Simulation summary

FrHF2 (I4/mcm, #140) was studied in r²SCAN shifted to the HSE06 gap, where its RI (long-wavelength limit) equals 1.49, its ε_∞ equals 2.22, its RI at 589 nm equals 1.50, its long-wavelength birefringence equals 0.011, its Δn at 589 nm equals 0.011 and its Abbe's number equals 87.

HfMnGe (Pnma, #62) was studied in r²SCAN, where its volume per atom equals 16 Å³/atom.